ordered Rb0.25K0.5Li0.25Ge0.75Si0.25 in No. 31 was studied in r2SCAN, where its ΔHf equals -0.26 eV atom⁻¹.
TaRu in No. 10 was studied in revTPSS, where its ΔHf equals -0.36 eV atom⁻¹.